## beta-Ga2O3, Ga-site Cr (CrGa), gallium site having 4 oxygen neighbours, mean distance 1.84 Å, excess of spin-up over spin-down worth 0 μB at charge +3 and 1 μB at charge +2
DD-r2SCAN results
triple donor level (3+/2+) above Ev: 0.69 eV
triple donor level (3+/2+) below Ec: 4.85 eV

## 3C-SiC, C-site La (LaC)
HSE06 results
remark: not converged with the cell's size; a less sure level; may be too deep; less sure for a partly filled d or f shell; a charge may not be stable; not checked against measurements
donor level (+/0) above Ev: 1.83 eV
donor ionization energy (+/0): 0.39 eV

## orthorhombic TlLi2 (Cmcm), crystal structure from r2SCAN, cell edges a, c, b in order of increasing length
r2SCAN + Boltzmann transport with a constant mean free path results
remark: this method missed its lab check
ordinary RH at 295 K (H ∥ a, low-field limit, negative if electron-like): 2.62 ×10⁻¹⁰ m³/C
ordinary Hall coefficient for B ∥ b and ωcτ ≪ 1 at 295 K (RH < 0 for electrons): 1.82 ×10⁻¹⁰ m³/C
initial slope dρ_H/dB of the ordinary Hall resistivity at 295 K for B ∥ c (negative if electron-like): 0.960 ×10⁻¹⁰ m³/C
direction-averaged ordinary low-field Hall coefficient RH at 295 K (negative for electrons): 1.80 ×10⁻¹⁰ m³/C

## reaction Ru(hfac)* + O* → Ru(CF3C(O)CC(CF3)O)* + OH* on Ru(0001), hfac: hexafluoroacetylacetonate
optB88-vdW//rev-vdW-DF2 results
remark: this method puts whole depositions too far uphill
reaction energy at infinite separation of the adsorbed species: 0.58 eV

## Si28B24N54C8H10 model of amorphous SiBCN with 8 at.% hydrogen, one Ne atom, guest in the most stable position of one cell, its centre 2.57 Å from the nearest atom of the empty glass, nearest guest–host pair Ne–H at 2.58 Å
r2SCAN+rVV10 results
remark: not checked against measurements; the glass is a bond-switching model
solution energy E_sol (gas-phase reference, negative = bound): -0.18 eV
zero-point energy (ZPE) contribution to the energy of solution: 0.01 eV

## amorphous SiO2, one H2 molecule, at one cell's bottleneck, in a ring of 7 Si and 7 O atoms, centred 2.27 Å from the nearest atom of the undisturbed glass, closest contact H to O 2.11 Å
r2SCAN+rVV10 results
remark: a learned potential made the glass
site-to-site jump distance across the barrier: 4.3 Å
maximum displacement of any glass atom between the initial and final states of the hop: 0.1 Å
single-hop migration barrier from the shallower site (coarser settings): 0.37 eV
barrier height of that single hop above the lower of its two minima, at coarser numerical settings: 0.45 eV

## gas-phase reaction Si5H12 + H2O → Si(SiH3)3(OH) + SiH4
transition-state theory on ωB97M(2)//PBE0-D3(BJ) results
remark: not checked against measurements; the barrier from the reactants' complex may be much higher
log10 of the pseudo-first-order rate coefficient (s⁻¹) at 200 °C under 100 Pa of the co-reactant: -17.4
log10 of the pseudo-first-order rate coefficient (s⁻¹) at 300 °C under 100 Pa of the co-reactant: -13.6
log10 of the pseudo-first-order rate coefficient (s⁻¹) at 400 °C under 100 Pa of the co-reactant: -11.0

## otherwise H-terminated Ge(001)-(2×1), reaction SiH3* → SiH* + H2(g) (elimination from an adsorbed fragment; the group's H leaves with one of its own H atoms) at the two atoms of one dimer (Ge-SiH3 and Ge-H), in-plane supercell area 2.56 nm²
transition-state theory on ωB97M-V//r2SCAN+rVV10 results
remark: not checked against measurements
log10 k (k in s⁻¹) at 300 °C: -5.9
log10 k (k in s⁻¹) at 400 °C: -3.0
log10 k (k in s⁻¹) at 500 °C: -0.9

## cation-codoped polar orthorhombic ZrO2 containing Y (12.5% of cation sites) and Mo (6.25% of cation sites), no applied stress, one SQS realization with cell contents Zr26Y4Mo2O64
r2SCAN+rVV10 results
theoretical density: 5.925 g/cm^3
effective polar phonon frequency ω_eff: 290 cm-1

## amorphous indium gallium zinc oxide with an atomic ratio of In:Ga:Zn = 1:3:6, O atom (of a hydroxyl; neighbours Zn at 1.97 Å (which has 4 O), In at 2.14 Å (5 O); H at 0.970 Å; 0.97 Å from the defect) at interstitial H (charge +1; as a hydroxyl; nearest metals Zn at 2.5 Å, Zn at 2.5 Å, In at 2.7 Å, Ga at 2.9 Å and Zn at 3.0 Å), smeared by 1 eV, energy axis anchored to the peak position measured for ZnO
LAK with a full core hole on r2SCAN geometries results
remark: such values missed their lab check; a learned potential made the glass; the structure isn't a minimum in HSE06
photon energy at which the O K-edge absorption cross section first reaches 0.25 Mb: 533.15 eV
center of gravity of the O K-edge absorption from 528 to 548 eV: 538.98 eV
energy of the 1st of 2 peaks in the oxygen K-edge X-ray absorption spectrum: 535.5 eV
O K-edge XAS peak position (peak 2 of 2): 538.2 eV

## adsorbed Au atom (Au_ad) on free-standing monolayer 1T-ZrSe2
rev-vdW-DF2 results
remark: not checked against measurements
formation energy of the neutral defect relative to bulk fcc Au: 1.48 eV

## clean, fully strained Si0.5Ge0.5(001)-2×1, lattice-matched in plane to Si (strain −2.0%), reaction Si2H6(g) → Si2H5* + H* (dissociative adsorption) at the two atoms of one dimer (bare Ge and bare Ge), in-plane supercell area 2.36 nm²
r2SCAN+rVV10 results
remark: not checked against measurements; one random arrangement of the alloy
adsorption energy of the reactant before it reacts (negative values mean binding): -0.64 eV
ΔE_rxn from the separated reactants to the product: -1.89 eV

## clean surface of InGaZnO4 in the amorphous phase, O atom (bonded to Ru, and to In of the surface) of intact adsorbed RuO4, 0.86 nm⁻² coverage
HSE06 ΔSCF on r2SCAN+rVV10 geometries results
remark: its lab check passed, but had no case like this; one small patch, and a learned potential made the glass; less sure, as electrons probably drifted into a level that the hole pulls down
O 1s BE (vs. E_vac of the adsorbate-free surface, one-point calibration to experiment): 536.67 eV
O 1s core-level shift with respect to the substrate line: 0.62 eV

## perovskite BaTiO3 with 2 Ta for Ti and 1 Ba vacancy in 8 formula units, lowest arrangement found, stress-free, space group Cm, pseudocubic axes a ≤ b ≤ c
r2SCAN+rVV10 results
remark: this method missed its lab check; the cell is polar, so this may be a frozen ferroelectric's response
soft-mode frequency along the a axis: 70 cm-1
frequency of the b-polarised soft phonon: 70 cm-1
c-axis soft-mode frequency: 123 cm-1
fractional soft-mode contribution to ε_ion along a: 0.13
ratio of the soft-mode dielectric strength to the ionic permittivity along b: 0.13
soft-mode fraction of the ionic dielectric tensor component ε_ion,cc: 0.28

## gas-phase reaction Hf(CH3)2Cp2 + HOSiH2OSiH2OH → Hf(OSiH2OSiH2OH)(CH3)Cp2 + CH4, second reactant: a molecular model of a pair of neighbouring silanols; surface modeled: silica
PW6B95-D3(BJ)//ωB97X-D3(BJ) results
remark: not checked against measurements
ΔrH(298 K): -210.9 kJ/mol

## Mo(NMe2)4 adsorbed on hydroxylated α-Al2O3(0001), with 15.3 bridging OH per nm², coverage 0.73 per nm², intact
r2SCAN+rVV10 results
remark: not checked against measurements
energy of adsorption, negative when adsorption is favorable: -0.82 eV

## clean Cu(111), reaction HfCl4 → HfCl3* + Cl*, 10 Pa gas pressure, 0.88 nm² cell
transition-state theory on r2SCAN+rVV10 results
remark: this method missed its lab check on sticking probabilities
Arrhenius activation energy referenced to the adsorbed state at 250 °C: 0.13 eV
log10 of the first-order pre-exponential factor for reaction of the adsorbed species in s⁻¹ at 250 °C: 12.8
log10 of the rate constant from the adsorbed state in s⁻¹ at 250 °C: 11.6
log10(k_rev/s⁻¹) at 250 °C: 11.4
base-10 logarithm of the per-site forward rate in s⁻¹ at 250 °C, assuming no reverse reaction: 4.1

## reaction of HBr with In(OH)2(H2O)–PH2 (model compound for InP) that cleaves the In–P linkage in aqueous solution, 3 additional explicit water molecules, 1 M preassociated etchant, incoming ligand binds to the metal first
LC-ωPBE-D3(BJ)/SMD//B3LYP-D4 results
remark: this method missed its lab check; includes the metal's uptake of water; the metal may hold too few waters
Gibbs free energy of association of the separated reactants into the reactant complex at 25 °C: -49.1 kJ/mol
Gibbs free energy of the first transition state (In-Br bond formation) relative to the separated reactants at 25 °C: -31.1 kJ/mol
G(intermediate) − G(separated reactants) at 25 °C (bond intact, new non-aqua ligand on the metal): -61.0 kJ/mol
Gibbs energy of the second transition state relative to the separated reactants (In-O forms, In-P breaks and H transfer, 25 °C): 61.1 kJ/mol
Gibbs energy ΔG of the post-reactive complex relative to the reactants at infinite separation (25 °C): -41.0 kJ/mol

## cubic Y2O3, O-site Si (SiO)
r2SCAN results
unpaired electron number in the q = +6 state: 0.0
unpaired electron number in the q = +5 state: 1
unpaired electron number in the q = +4 state: 0.0
unpaired electron number in the q = +3 state: 1
unpaired electron number in the q = +2 state: 0.0
unpaired electron number in the q = 0 state: 0.0

## c-BAs, As-site Ge (GeAs), charge state -1, free-carrier scattering neglected
HSE06 (partly with r2SCAN force constants) + T-matrix and Boltzmann transport results
remark: the same calculation in r2SCAN missed its lab check on dopants that give free carriers; the change in the bonds probably reaches beyond the atoms calculated
critical defect density nc for a 10% loss of lattice thermal conductivity (LTC) at room temperature: 1.2e+19 per cm³
critical defect density nc for a 50% loss of lattice thermal conductivity (LTC) at room temperature: 1.4e+20 per cm³

## the gas-phase dissociative ionization e⁻ + RhCp(C2Me2)(CO) → RhCp(C2Me2)⁺ + CO + 2 e⁻, C2Me2: 2-butyne
B2GP-PLYP-D3(BJ)//ωB97X-D3(BJ) results
remark: not checked against measurements
Eth (thermochemical, 0 K): 8.38 eV

## the reaction NHN* → N2* + H* on Ir(211)
harmonic transition-state theory on RPBE//rev-vdW-DF2 results
log₁₀ of the forward rate constant kf (s⁻¹) at 200 °C: 4.7
log₁₀ of the forward rate constant kf (s⁻¹) at 300 °C: 6.2
log₁₀ of the forward rate constant kf (s⁻¹) at 400 °C: 7.3
lg(k_rev/s⁻¹) at 300 °C, site-normalised, unit coverages: -5.7

## H at an O vacancy site in amorphous In Zn oxide with In and Zn in the atomic ratio 1:2, 5-site average, local environment 1 In + 3 Zn
HSE06 results
remark: a learned potential made the glass; not checked against measurements; leaves out levels buried in the valence band; some of its traps are shallow in r2SCAN, and may ionise in a larger cell
occupied Kohn–Sham defect level relative to the CBM, q = -1: -0.51 eV

## pair of neutral Ge and Br atoms in vacuum, pair energy minus the sum of the isolated-atom energies, lowest state found
scalar-relativistic MP2 results
remark: not checked against measurements
interaction energy at a separation of 1.8 Å: -0.139 eV
interaction energy at a separation of 2 Å: -2.697 eV